Simulation summary

Crystal	Space group	Method	Average distance from Pt to its 5 nearest neighbors [Å]
Ba2NiPtGe6	Amm2	r2SCAN	2.553